Calculated properties

Calculations on CeTbSe3 in Pnma with r2SCAN (remark: 4f moments left out; the magnetic order is undecided) yield a magnetic moment of 0.20 μ_B/atom.

With r2SCAN, we obtain for K2CaF4 in I4/mmm a shear modulus of 21 GPa and a Young modulus of 53 GPa.

Calculations on the (0001) facet of Ti2ON in P63/mmc with the study of adsorption in HSE06 (starting from r²SCAN's structures) yield an energy of hydrogen adsorption with the Heyd–Scuseria–Ernzerhof (HSE06) functional of -1.29 eV.

Calculations on CsAgPaAsSe2 in Cmcm with r2SCAN yield an atomic volume of 30.3 A^3/atom.

With r2SCAN, we obtain for Ca11Si4O19 in Cm an atomic volume of 14.1 A^3/atom.

Calculations on NiCd in Cmcm with r2SCAN yield a ρ of 9.49 g/cm3, an E_hull (compound itself excluded from the hull) of 144 meV/atom, a cohesive energy (E_coh) of 2.74 eV per atom and a N(E_F) of 0.55 per eV per atom.

With HSE06, we obtain for ordered MnTe0.0625Se0.9375 in I-43m a magnetic moment of 0.00 μ_B/atom.

With r2SCAN, we obtain for TaGeSi in P3212 an atomic volume of 15.2 A^3/atom.

With HSE06, we obtain for Ag2SiO3 in C2/c a calculated E_g of 2.94 eV.

Calculations on Zr3O4S2 in I4/mmm with HSE06 yield a calculated smallest direct gap of 2.47 eV, a calculated SOC-corrected band gap of 2.39 eV, a ρ of 5.86 g/cm3 and an E_hull (compound itself excluded from the hull) of 36 meV/atom.

Calculations on Ra2BaLaPd4 in Pm with r2SCAN yield a shear modulus of 14 GPa and a Young modulus of 37 GPa.

With r2SCAN, we obtain for Gd4Au2O9 in Pbcn a calculated smallest direct gap of 2.48 eV.

Calculations on Cs2K2Ge4Ta2O15 in C2 with r2SCAN yield a shear modulus of 25 GPa and a Young modulus of 64 GPa.

Calculations on MoO(SO4) in P4/n with r2SCAN yield a max. atomic moment of 1.25 Bohr magnetons, a μ_0M of 0.00 T and an energy advantage of parallel spin alignment over the best alternative arrangement of -7 meV per magnetic atom.

With r²SCAN+rVV10, we obtain for the (001) facet of Sc5Bi4Te in I4/m an electron work function of 3.87 eV.

With r²SCAN+rVV10, we obtain for CuInSe2 in Cmmm a magnetic moment of 0.00 μ_B/atom.

With r²SCAN+U, we obtain for V2Sb2O7 in P21/c a formation energy of -1.87 eV per atom.

With r2SCAN, we obtain for Cu2ZnMo2O8 in P21/c a formation energy of -1.62 eV per atom.

With HSE06, we obtain for Rb6In2NHS5 in P1 a calculated smallest direct gap of 3.11 eV and a calculated SOC-corrected band gap of 3.10 eV.

Calculations on Zr2ON2 in Fddd with r2SCAN yield a ρ of 5.36 g/cm3, an E_hull (compound itself excluded from the hull) of 185 meV/atom and a cohesive energy (E_coh) of 6.98 eV per atom.

Calculations on interstitial H in ZrTa2O7 in Cm with r²SCAN, against HSE06's band edges yield a donor ionization energy of 0.64 eV, an ionization energy of the deepest defect level, measured from the nearer band edge of 0.64 eV, a defect acceptor level above the valence band edge of 3.78 eV and a formation energy of H_i⁺ at the VBM relative to H2 gas of -2.11 eV.

Calculations on Zr5AgHg2 in P-4m2 with r2SCAN yield a ρ of 9.42 g/cm3, an E_hull (compound itself excluded from the hull) of 96 meV/atom, a cohesive energy (E_coh) of 4.13 eV per atom and a N(E_F) of 0.75 per eV per atom.

With r2SCAN, we obtain for the (110) surface of LiTlSe2 in I-42d a valence band maximum below the vacuum level of 6.15 eV.

With r2SCAN, we obtain for the (2-1-13) facet of NaSr7Ir4Nb4O24 in R3 an E_surf of 1.47 J m⁻².